When Sr₄MgTi₃O₁₂ (Im-3m, #229) is calculated with DFT-r2SCAN, the net magnetization is 0.096 T and the spin polarization at EF is -92 %.